Calculated properties

r²SCAN gives La3Rh2Ir (C2/m) an imaginary part of the dielectric constant due to interband transitions at 3 eV of 18 and an imaginary part of the dielectric constant due to interband transitions at 5 eV of 9.5. r²SCAN gives MgPd2Ag2 (C2/m) an imaginary part of the dielectric constant due to interband transitions at 0.5 eV of 45, an imaginary part of the dielectric constant due to interband transitions at 0.75 eV of 17, an imaginary part of the dielectric constant due to interband transitions at 1 eV of 8.6, an imaginary part of the dielectric constant due to interband transitions at 1.25 eV of 7.5, an imaginary part of the dielectric constant due to interband transitions at 1.5 eV of 8.9 and an imaginary part of the dielectric constant due to interband transitions at 2 eV of 9.7. r²SCAN predicts that SrCaAuSi3 (Fmmm) has an imaginary part of the dielectric constant due to interband transitions at 3 eV of 13 and an imaginary part of the dielectric constant due to interband transitions at 5 eV of 6.9. r²SCAN predicts that Zr3GaO (Cmcm) has an imaginary part of the dielectric constant due to interband transitions at 3 eV of 13 and an imaginary part of the dielectric constant due to interband transitions at 5 eV of 7.5. r²SCAN gives Y2NiAlSi (Imm2) an imaginary part of the dielectric constant due to interband transitions at 0.5 eV of 52, an imaginary part of the dielectric constant due to interband transitions at 0.75 eV of 51, an imaginary part of the dielectric constant due to interband transitions at 1 eV of 38, an imaginary part of the dielectric constant due to interband transitions at 1.25 eV of 28, an imaginary part of the dielectric constant due to interband transitions at 1.5 eV of 23 and an imaginary part of the dielectric constant due to interband transitions at 2 eV of 16. r²SCAN gives Sc4GeAs2S (P2/m) an imaginary part of the dielectric constant due to interband transitions at 0.5 eV of 27, an imaginary part of the dielectric constant due to interband transitions at 0.75 eV of 19, an imaginary part of the dielectric constant due to interband transitions at 1 eV of 15, an imaginary part of the dielectric constant due to interband transitions at 1.25 eV of 14, an imaginary part of the dielectric constant due to interband transitions at 1.5 eV of 13 and an imaginary part of the dielectric constant due to interband transitions at 2 eV of 13. r²SCAN predicts that U2OsAl3 (P63/mmc) has an imaginary part of the dielectric constant due to interband transitions at 0.5 eV of 37, an imaginary part of the dielectric constant due to interband transitions at 0.75 eV of 33, an imaginary part of the dielectric constant due to interband transitions at 1 eV of 36, an imaginary part of the dielectric constant due to interband transitions at 1.25 eV of 35, an imaginary part of the dielectric constant due to interband transitions at 1.5 eV of 36 and an imaginary part of the dielectric constant due to interband transitions at 2 eV of 32. r²SCAN predicts that Mg2Pd3Cu (P4/mmm) has an imaginary part of the dielectric constant due to interband transitions at 0.5 eV of 66, an imaginary part of the dielectric constant due to interband transitions at 0.75 eV of 50, an imaginary part of the dielectric constant due to interband transitions at 1 eV of 30, an imaginary part of the dielectric constant due to interband transitions at 1.25 eV of 22, an imaginary part of the dielectric constant due to interband transitions at 1.5 eV of 19 and an imaginary part of the dielectric constant due to interband transitions at 2 eV of 13. r²SCAN gives TaNb3N (P2/m) an imaginary part of the dielectric constant due to interband transitions at 0.5 eV of 76, an imaginary part of the dielectric constant due to interband transitions at 0.75 eV of 49, an imaginary part of the dielectric constant due to interband transitions at 1 eV of 36, an imaginary part of the dielectric constant due to interband transitions at 1.25 eV of 37, an imaginary part of the dielectric constant due to interband transitions at 1.5 eV of 36 and an imaginary part of the dielectric constant due to interband transitions at 2 eV of 24. r²SCAN gives MgZr2TaN4 (P2/m) an imaginary part of the dielectric constant due to interband transitions at 0.5 eV of 23, an imaginary part of the dielectric constant due to interband transitions at 0.75 eV of 20, an imaginary part of the dielectric constant due to interband transitions at 1 eV of 14, an imaginary part of the dielectric constant due to interband transitions at 1.25 eV of 11, an imaginary part of the dielectric constant due to interband transitions at 1.5 eV of 12 and an imaginary part of the dielectric constant due to interband transitions at 2 eV of 4.4. r2SCAN+rVV10 predicts that La2Ru (C2/m) has an imaginary part of the dielectric constant due to interband transitions at 0.5 eV of 56, an imaginary part of the dielectric constant due to interband transitions at 0.75 eV of 46, an imaginary part of the dielectric constant due to interband transitions at 1 eV of 41, an imaginary part of the dielectric constant due to interband transitions at 1.25 eV of 33, an imaginary part of the dielectric constant due to interband transitions at 1.5 eV of 27 and an imaginary part of the dielectric constant due to interband transitions at 2 eV of 26. r²SCAN predicts that RuGe2 (C2/m) has an imaginary part of the dielectric constant due to interband transitions at 0.5 eV of 14, an imaginary part of the dielectric constant due to interband transitions at 0.75 eV of 9.4, an imaginary part of the dielectric constant due to interband transitions at 1 eV of 8.5, an imaginary part of the dielectric constant due to interband transitions at 1.25 eV of 8.4, an imaginary part of the dielectric constant due to interband transitions at 1.5 eV of 9.8 and an imaginary part of the dielectric constant due to interband transitions at 2 eV of 19. r²SCAN gives La2Pt4AuGe3 (P-4m2) an imaginary part of the dielectric constant due to interband transitions at 0.5 eV of 61, an imaginary part of the dielectric constant due to interband transitions at 0.75 eV of 45, an imaginary part of the dielectric constant due to interband transitions at 1 eV of 33, an imaginary part of the dielectric constant due to interband transitions at 1.25 eV of 22, an imaginary part of the dielectric constant due to interband transitions at 1.5 eV of 18 and an imaginary part of the dielectric constant due to interband transitions at 2 eV of 11. r²SCAN gives NiIrP (F-43m) an imaginary part of the dielectric constant due to interband transitions at 3 eV of 12 and an imaginary part of the dielectric constant due to interband transitions at 5 eV of 11. r²SCAN predicts that Sc3NbN4 (Cmmm) has an imaginary part of the dielectric constant due to interband transitions at 3 eV of 3.7 and an imaginary part of the dielectric constant due to interband transitions at 5 eV of 5.7. r²SCAN predicts that Sc6C2NS3 (C2/m) has an imaginary part of the dielectric constant due to interband transitions at 0.5 eV of 0.66, an imaginary part of the dielectric constant due to interband transitions at 0.75 eV of 0.19, an imaginary part of the dielectric constant due to interband transitions at 1 eV of 0.07, an imaginary part of the dielectric constant due to interband transitions at 1.25 eV of 0.03, an imaginary part of the dielectric constant due to interband transitions at 1.5 eV of 0.03 and an imaginary part of the dielectric constant due to interband transitions at 2 eV of 3.7. r²SCAN predicts that MnCo (R-3m) has an imaginary part of the dielectric constant due to interband transitions at 3 eV of 15 and an imaginary part of the dielectric constant due to interband transitions at 5 eV of 6.3. r²SCAN gives ScMgNb (P4/nmm) an imaginary part of the dielectric constant due to interband transitions at 0.5 eV of 84, an imaginary part of the dielectric constant due to interband transitions at 0.75 eV of 60, an imaginary part of the dielectric constant due to interband transitions at 1 eV of 48, an imaginary part of the dielectric constant due to interband transitions at 1.25 eV of 36, an imaginary part of the dielectric constant due to interband transitions at 1.5 eV of 29 and an imaginary part of the dielectric constant due to interband transitions at 2 eV of 24. r²SCAN gives LaIrZn2 (R3m) an imaginary part of the dielectric constant due to interband transitions at 0.5 eV of 89, an imaginary part of the dielectric constant due to interband transitions at 0.75 eV of 41, an imaginary part of the dielectric constant due to interband transitions at 1 eV of 33, an imaginary part of the dielectric constant due to interband transitions at 1.25 eV of 30, an imaginary part of the dielectric constant due to interband transitions at 1.5 eV of 25 and an imaginary part of the dielectric constant due to interband transitions at 2 eV of 18. r²SCAN predicts that LaMgPt2Ga (I-4m2) has an imaginary part of the dielectric constant due to interband transitions at 0.5 eV of 99, an imaginary part of the dielectric constant due to interband transitions at 0.75 eV of 66, an imaginary part of the dielectric constant due to interband transitions at 1 eV of 39, an imaginary part of the dielectric constant due to interband transitions at 1.25 eV of 26, an imaginary part of the dielectric constant due to interband transitions at 1.5 eV of 13 and an imaginary part of the dielectric constant due to interband transitions at 2 eV of 10. r²SCAN gives BaPdAs2 (Cmcm) an imaginary part of the dielectric constant due to interband transitions at 3 eV of 7.9 and an imaginary part of the dielectric constant due to interband transitions at 5 eV of 7.1. r²SCAN predicts that Sc4AuGeC (Cmcm) has an imaginary part of the dielectric constant due to interband transitions at 0.5 eV of 18, an imaginary part of the dielectric constant due to interband transitions at 0.75 eV of 17, an imaginary part of the dielectric constant due to interband transitions at 1 eV of 20, an imaginary part of the dielectric constant due to interband transitions at 1.25 eV of 21, an imaginary part of the dielectric constant due to interband transitions at 1.5 eV of 16 and an imaginary part of the dielectric constant due to interband transitions at 2 eV of 18. r²SCAN predicts that CaAu4ZnGa2 (R-3m) has an imaginary part of the dielectric constant due to interband transitions at 3 eV of 9.6 and an imaginary part of the dielectric constant due to interband transitions at 5 eV of 4.4. r²SCAN gives Nb2Ru5GaSi2 (P4/mbm) an imaginary part of the dielectric constant due to interband transitions at 3 eV of 24 and an imaginary part of the dielectric constant due to interband transitions at 5 eV of 9.4. r²SCAN predicts that L12 TiCo3 (Pm-3m) has an imaginary part of the dielectric constant due to interband transitions at 3 eV of 21 and an imaginary part of the dielectric constant due to interband transitions at 5 eV of 8.7. r²SCAN gives TaPd3Zn2 (P4/mmm) an imaginary part of the dielectric constant due to interband transitions at 3 eV of 14 and an imaginary part of the dielectric constant due to interband transitions at 5 eV of 7.6. r²SCAN predicts that Ca2Ir2Ge (C2/c) has an imaginary part of the dielectric constant due to interband transitions at 0.5 eV of 26, an imaginary part of the dielectric constant due to interband transitions at 0.75 eV of 25, an imaginary part of the dielectric constant due to interband transitions at 1 eV of 27, an imaginary part of the dielectric constant due to interband transitions at 1.25 eV of 21, an imaginary part of the dielectric constant due to interband transitions at 1.5 eV of 17 and an imaginary part of the dielectric constant due to interband transitions at 2 eV of 13. r²SCAN predicts that Pd5Cu2Au (I4/mmm) has an imaginary part of the dielectric constant due to interband transitions at 0.5 eV of 58, an imaginary part of the dielectric constant due to interband transitions at 0.75 eV of 37, an imaginary part of the dielectric constant due to interband transitions at 1 eV of 31, an imaginary part of the dielectric constant due to interband transitions at 1.25 eV of 26, an imaginary part of the dielectric constant due to interband transitions at 1.5 eV of 24 and an imaginary part of the dielectric constant due to interband transitions at 2 eV of 17. r²SCAN gives Ca2CuZn3 (Fmmm) an imaginary part of the dielectric constant due to interband transitions at 3 eV of 4.0 and an imaginary part of the dielectric constant due to interband transitions at 5 eV of 4.4. r²SCAN gives La3RhAg (Cmcm) an imaginary part of the dielectric constant due to interband transitions at 3 eV of 11 and an imaginary part of the dielectric constant due to interband transitions at 5 eV of 6.4. r²SCAN predicts that CaRu4B4 (P42/n) has an imaginary part of the dielectric constant due to interband transitions at 0.5 eV of 37, an imaginary part of the dielectric constant due to interband transitions at 0.75 eV of 30, an imaginary part of the dielectric constant due to interband transitions at 1 eV of 28, an imaginary part of the dielectric constant due to interband transitions at 1.25 eV of 26, an imaginary part of the dielectric constant due to interband transitions at 1.5 eV of 22 and an imaginary part of the dielectric constant due to interband transitions at 2 eV of 17. r²SCAN gives YScAu6 (Pmm2) an imaginary part of the dielectric constant due to interband transitions at 3 eV of 9.1 and an imaginary part of the dielectric constant due to interband transitions at 5 eV of 9.0.